Calculated properties

Compound & Functional & Result \\
\hline
the gas-phase insertion Ta(CH3)3Cl2 + SiCl2 → Ta(SiCl2CH3)(CH3)2Cl2 & ωB97X-D3(BJ) & reacting Ta-C bond length in reactant 1 2.14 Å; Mayer bond order in reactant 1 of the Ta–C bond involved in the reaction 1.10; Hirshfeld charge q_Ta in reactant 1 0.68 e \\
gas-phase protolysis TaH3Cp2 + PH3 → TaH3(PH2)Cp + CpH & ωB97X-D3(BJ) & reacting Ta-C bond length in reactant 1 2.38 Å; Mayer bond order in reactant 1 of the Ta–C bond involved in the reaction 2.00; Hirshfeld charge q_Ta in reactant 1 0.25 e; separation between the H and P atoms of the second reactant's reacting bond 1.42 Å; Mayer bond order of the second reactant's reacting hydrogen–phosphorus bond 0.98 \\